Computed values

Compound & Symmetry & Case & Method & Remark & Result \\
\hline
IrPd$_5$ & P-6m2, #187 & Pt$_{\mathrm{Pd}}$ (site 2 of 3), 1 in every 45 substituted & HSE06 hybrid DFT & - & N(E) within ~0.4 eV of E$_F$ 1.272 states/eV per atom \\
Ta$_3$W$_5$ & Im-3m, #229 & Nb$_{\mathrm{Ta}}$, 1 in every 12 substituted & r2SCAN+SOC & - & N(E) within ~0.4 eV of E$_F$ 0.533 states/eV per atom \\
AuGa2Se4 & P-42m & neutral Ga interstitial, 28-atom cell & DFT (PBEsol) & - & N(E) within ~0.4 eV of E$_F$ 0.227 states/eV per atom \\
Hf4Nb2Al3C3 & C2/c & Zn substituting for Al (site 2 of 2), 1 in 6 & DFT-LDA & - & N(E) within ~0.4 eV of E$_F$ 0.384 states/eV per atom \\
Hf$_3$ZrSe$_7$Te & P3m1, #156 & - & r2SCAN+D3(BJ) & - & N(E) within ~0.4 eV of E$_F$ 0.156 states/eV per atom \\
LaPd$_5$P & P4/mmm, #123 & Ca$_{\mathrm{La}}$, 1 in every 4 substituted & HSE06 hybrid DFT & - & N(E) within ~0.4 eV of E$_F$ 0.277 states/eV per atom \\
CoNiSi & Pnma & Mo substituting for Co, 1 in 8 & HSE06 hybrid DFT & - & N(E) within ~0.4 eV of E$_F$ 0.476 states/eV per atom \\
VPt$_2$Se$_4$Te$_2$ & C2/m, #12 & Vac$_{\mathrm{Te}}^{0}$, 27-atom supercell & rVV10 & - & N(E) within ~0.4 eV of E$_F$ 0.555 states/eV per atom; spin polarization near the Fermi level 39.20 %; net spin magnetic moment per cell 4.033 μB; maximum local spin moment 1.589 μB \\
TiTaCo$_2$Al$_4$ & Pmm2, #25 & Co$_{\mathrm{Ta}}^{0}$, 32-atom supercell & optB86b-vdW & - & N(E) within ~0.4 eV of E$_F$ 0.595 states/eV per atom \\
EuIn$_2$Ir$_4$Ge$_4$ & I-42m, #121 & - & DFT (PBEsol) & - & N(E) within ~0.4 eV of E$_F$ 0.881 states/eV per atom; spin polarization near the Fermi level 82.29 %; maximum local spin moment 6.760 μB \\
Ir$_3$RuO$_8$ & Immm, #71 & - & r2SCAN meta-GGA & - & N(E) within ~0.4 eV of E$_F$ 0.457 states/eV per atom; modulus of rigidity (Hill average) 108.9 GPa; Hill Young's modulus E$_H$ 291.0 GPa; ΔH$_{mix}$ relative to RuO$_2$ (P42/mnm) and IrO$_2$ (P42/mnm) -8.433 meV atom⁻¹; Voigt-Reuss-Hill Poisson ratio ν$_{VRH}$ 0.336; longitudinal wave speed c$_L$ in a polycrystal 6.464 km/s \\
CrCo2Zn2 & I4/mmm & Ti substituting for Cr, 1 in 5 & DFT-LDA & - & N(E) within ~0.4 eV of E$_F$ 0.766 states/eV per atom \\
Pd$_3$Se$_4$ & C2/m, #12 & - & r2SCAN meta-GGA & - & N(E) within ~0.4 eV of E$_F$ 0.482 states/eV per atom; modulus of rigidity (Hill average) 23.92 GPa; Hill Young's modulus E$_H$ 65.22 GPa; Voigt-Reuss-Hill Poisson ratio ν$_{VRH}$ 0.363; longitudinal wave speed c$_L$ in a polycrystal 3.822 km/s; transverse elastic wave velocity in the polycrystal 1.770 km/s \\
CaMo$_6$Se$_8$ & R-3, #148 & - & HSE06 hybrid DFT & - & N(E) within ~0.4 eV of E$_F$ 0.298 states/eV per atom \\
Nb$_9$Te$_4$Se$_2$ & C2/m, #12 & - & r2SCAN+D3(BJ) & doubtful: the average over energy may be far from the value at the Fermi level itself, and can even change the other way & N(E) within ~0.4 eV of E$_F$ 0.517 states/eV per atom \\
Sr2ZnAl3 & Cm & La substituting for Sr (site 2 of 2), 1 in 8 & N12 & - & N(E) within ~0.4 eV of E$_F$ 0.443 states/eV per atom \\
HfZrGe$_2$ & R-3m, #166 & - & r2SCAN+D3(BJ)-ATM & - & N(E) within ~0.4 eV of E$_F$ 0.235 states/eV per atom \\
D022 TaAl$_3$ & - & Zr$_{\mathrm{Ta}}$, with 20% zirconium & r2SCAN meta-GGA & - & N(E) within ~0.4 eV of E$_F$ 0.207 states/eV per atom \\
D019 Fe3Sn & P63/mmc & Cd substituting for Fe, 1 in 18 & r2SCAN meta-GGA & - & N(E) within ~0.4 eV of E$_F$ 0.537 states/eV per atom; spin polarization near the Fermi level -35.42 %; net spin magnetic moment per cell 45.85 μB; maximum local spin moment 2.850 μB \\
Ga3B2P3Sb2 & R3m & - & r2SCAN meta-GGA & - & N(E) within ~0.4 eV of E$_F$ 0.111 states/eV per atom \\
Y$_2$Au$_3$Al$_4$Sn & P-4m2, #115 & V$_{\mathrm{Al}}^{0}$ (site 1 of 3), 40-atom supercell & DFT (PBEsol) & - & N(E) within ~0.4 eV of E$_F$ 0.384 states/eV per atom \\
IrCo$_4$Al$_5$ & Cmmm, #65 & V$_{\mathrm{Al}}^{0}$ (next to 4 Co and 4 Ir), 40-atom supercell & r2SCAN meta-GGA & - & N(E) within ~0.4 eV of E$_F$ 0.319 states/eV per atom \\
MgRh4ZnGa2 & P4/mmm & Hg substituting for Zn, 1 in 4 & HSE06 hybrid DFT & - & N(E) within ~0.4 eV of E$_F$ 0.239 states/eV per atom \\
Y$_8$Sb$_3$PTe$_4$ & R-3m, #166 & Pb$_{\mathrm{Sb}}$, 1 in every 6 substituted & r2SCAN meta-GGA & - & N(E) within ~0.4 eV of E$_F$ 0.372 states/eV per atom \\
MnCr$_2$TeO$_8$ & Cmmm, #65 & V$_{\mathrm{Cr}}^{0}$, 24-atom supercell & r2SCAN+rVV10 & not the ground state & N(E) within ~0.4 eV of E$_F$ 0.201 states/eV per atom; net spin magnetic moment per cell 12 μB; maximum local spin moment 2.664 μB \\
CaRhN & P4/mmm, #123 & C$_{\mathrm{N}}$, 1 in every 8 substituted & r2SCAN+rVV10 & - & N(E) within ~0.4 eV of E$_F$ 0.429 states/eV per atom \\
V$_3$B$_2$ & P4/mbm, #127 & Au$_{\mathrm{V}}$ (12-fold site), 1 in every 18 substituted & DFT-LDA & - & N(E) within ~0.4 eV of E$_F$ 0.445 states/eV per atom \\
HfZr$_3$Sb$_2$As$_2$ & P3m1, #156 & O$_{\mathrm{i}}^{0}$, 32-atom supercell & r2SCAN meta-GGA & - & N(E) within ~0.4 eV of E$_F$ 0.330 states/eV per atom \\
TaW$_3$S$_5$Se$_3$ & Cm, #8 & Se$_{\mathrm{W}}^{0}$ (site 2 of 3), 24-atom supercell & HSE06+D3(BJ) & - & N(E) within ~0.4 eV of E$_F$ 0.106 states/eV per atom \\
Ti$_3$InS$_6$ & R-3, #148 & Al$_{\mathrm{In}}$, 1 in every 4 substituted & r2SCAN+rVV10 & - & N(E) within ~0.4 eV of E$_F$ 0.610 states/eV per atom \\
MnCo3Al2 & P4/mmm & Hg substituting for Al, 1 in 8 & HSE06 hybrid DFT & - & N(E) within ~0.4 eV of E$_F$ 0.285 states/eV per atom; spin polarization near the Fermi level -12.20 %; net spin magnetic moment per cell 28.89 μB; maximum local spin moment 3.721 μB \\
Sc$_3$Ni$_8$In & P3m1, #156 & Lu$_{\mathrm{Sc}}$ (next to 1 In, 12 Ni and 3 Sc), with 16.7% lutetium & optB86b-vdW & - & N(E) within ~0.4 eV of E$_F$ 0.838 states/eV per atom \\